LAK predicts that Y3Sc4N7 (Cm) (remark: doubtful: it includes the strain energy of another functional's geometry) has a total energy minus that of the C2/m configuration in which 48% of pairs are unlike of 2.951 meV per atom.